Computed values

Compound	Symmetry	Case	Functional	Remark	Highest zone-center phonon frequency [cm⁻¹]
orthorhombic KCuTe	Cmcm	-	r2SCAN+D3(BJ)-ATM	without LO-TO splitting	285
monoclinic VRh	P2/m	+2% biaxial strain in the (001) plane, other dimensions held	hybrid DFT (HSE06)	without LO-TO splitting	287
tetragonal Ti2WPd	P4/mmm	-	MACE-MPA-0 (machine-learned potential)	without LO-TO splitting	274
trigonal Sc2InN3	P-3m1	-	DFT (r2SCAN)	without LO-TO splitting	632
orthorhombic MgY2O4	Imma	-	DFT (PBEsol)	without LO-TO splitting	649
trigonal HgZn3STe3	P3m1	+2.4% biaxial strain in the (10-10) plane, other dimensions held	MACE-MPA-0 (machine-learned potential)	without LO-TO splitting	256
monoclinic Mg2Si2P3As	C2	-	DFT (r2SCAN)	without LO-TO splitting	475
tetragonal AlBN2	P-4m2	-1% biaxial strain in the (001) plane	DFT (PBEsol)	without LO-TO splitting	1079